## an O vacancy with added H near the interface of amorphous HfO2 on amorphous Al2O3, 1.9 Å into the amorphous Al2O3 from interface 1
HSE06 hybrid DFT results
remark: one site in one model; not checked against measurements
binding energy (positive if bound) relative to interstitial H 4.6 Å into the amorphous Al2O3 (Fermi level at the CBM of amorphous HfO2): -1.31 eV